First-principles data

According to GFN1-xTB (tight binding), Pb5SSe2Te2 [R3m] (+1.2% biaxial strain in the (0001) plane) has a mean atomic volume of 27 Å³/atom.

At the PBE+D3(BJ) level, MgPb [P4/mmm] (+2.4% biaxial strain in the (001) plane) shows a mean atomic volume of 25 Å³/atom.